{"formula": "AuSn4", "sg": "#88", "xc": "LAK", "remark": "doubtful: it includes the strain energy of another functional's geometry", "total energy with respect to the Ccce structure [meV/atom]": 30.72}